Calculated properties

compound; symmetry; functional; formation energy per atom [eV/atom]
Cd4Hg2Se2Te3S; C2; r2SCAN+D3(BJ); -0.47
NiAu4Cu2; I4/mmm, #139; DFT-r2SCAN; 0.03
LiMgCuSn; F-43m, #216; revTPSS; -0.25
Hf5C; R-3m, #166; optPBE-vdW; -0.32